First-principles data

wurtzite-derived orthorhombic zinc tin nitride (Pna2₁, No. 33), temperature: 300 by DFT-r2SCAN -> lattice thermal conductivity along [001] at 300 K obtained by solving the BTE with r2SCAN force constants 45.52 W/(m K), lattice thermal conductivity enhancement on isotopic purification at 300 K (r2SCAN) 16.8 %
IrRu₂ (P6₃/mmc, No. 194) by DFT-PBEsol -> modulus of rigidity 213 GPa, Young modulus 535 GPa
BrIK₂Na₂Sb₂Sn₂ (R3m, No. 160), temperature: 300 by Boltzmann equation in r²SCAN+rVV10 -> average lattice thermal conductivity at 300 K from the Boltzmann transport equation with r2SCAN 1.02 W/(m K), lattice thermal conductivity along the least conductive direction at 300 K (BTE, r2SCAN) 0.66 W/(m K), lattice thermal conductivity anisotropy ratio κ_max/κ_min at 300 K (BTE, r2SCAN) 1.81, mean fractional phonon linewidth at T = 300 K from r²SCAN Boltzmann transport calculations 4.31 %, fractional contribution of intermode tunnelling to κph at T = 300 K from the phonon Boltzmann equation in r2SCAN 12.90 %
Mg₂Sb₂Te₅ (P3̄m1, No. 164), temperature: 900, bands: hse06, carriers: holes, doping: 19 by strained cells' levels (r²SCAN, without spin-orbit coupling) -> hole deformation potential Ξh 3.8 eV
CuO₆OsRb₂ (I4/mmm, No. 139) by r²SCAN+U -> mass density 6.20 g/cm3
germanium arsenide (R3m, No. 160) by DFT-r2SCAN -> magnetic moment per atom 0.0 μB/atom
AuInO₂ (R3̄m, No. 166), temperature: 300 by Boltzmann equation in r²SCAN+rVV10 -> direction-averaged lattice thermal conductivity κL at 300 K from dispersion-corrected r2SCAN 25.8 W/(m K), lattice thermal conductivity along the least conductive direction at 300 K (BTE, r2SCAN) 21.01 W/(m K), lattice thermal conductivity anisotropy ratio κ_max/κ_min at 300 K (BTE, r2SCAN) 1.69, mean fractional phonon linewidth at T = 300 K from r²SCAN Boltzmann transport calculations 1.05 %, fractional contribution of intermode tunnelling to κph at T = 300 K from the phonon Boltzmann equation in r2SCAN 0.32 %
Ni₃Si₂ (P2₁/m, No. 11) by DFT-r2SCAN -> magnetic moment per atom 0.0 μB/atom